{"compound": "CdSe", "space_group": "P63/mmc", "method": "GGA-PBEsol", "theoretical density [g/cm^3]": 6.997, "average nearest-neighbor distance [angstrom]": 2.832, "unit cell dimension a [angstrom]": 3.993, "c [angstrom]": 6.580, "mean bond length between the Cd site and its 6 nearest neighbours [angstrom]": 2.832, "observed": "CdSe (hexagonal, P63mc): density = 5.655 g/cm³ (single crystal, 298 K)"}
{"compound": "Ba5Si", "space_group": "P4/mmm", "method": "TPSS", "density of states within about 0.2 eV of the Fermi energy [states/eV per atom]": 1.450}